First-principles data

Calculations on a phosphorus-for-oxygen substitution in wurtzite ZnO (zero net charge, N↑ − N↓ = 1) with r2SCAN yield a d_P–Zn (2 nearest Zn) of 2.24 Å, a stretching force constant between phosphorus and each of its 2 nearest zinc atoms of 6.7 eV/Å², a P–Zn distance (3rd nearest Zn atom) of 2.24 Å, a k_stretch(P–Zn) for the 3rd nearest Zn of 7.3 eV/Å², a 4th shortest P–Zn interatomic distance of 2.26 Å and a P–Zn stretching force constant for the 4th nearest Zn atom of 5.4 eV/Å².